First-principles data

amorphous Ga2O3, Ga atom (bonded to 5 O at 1.87 to 2.02 Å), defect-free, quenched sample 7 / LAK on r2SCAN geometries (remark: such values missed their lab check; a learned potential made the glass) / quadrupole coupling C_Q of ⁷¹Ga: -11.1 MHz